First-principles data

Q: What does r²SCAN+rVV10 give for tricarbonyl(trimethylenemethane)ruthenium adsorbed on a full inhibitor layer of aniline (bound by aniline → C6H6N* + ½ H2; 2.0 per nm²), less one molecule per cell, on bare Co(0001) (1.47 nm² cell)?
A: The shortest adsorbate–surface C–Co distance (C of the adsorbate, Co of the surface) is 2.15 Å, the elevation of the precursor's Ru above the highest non-hydrogen atom of the undisturbed layer is 1.9 Å and the sum of the Bader net atomic charges over the adsorbed molecule is -1.01 e.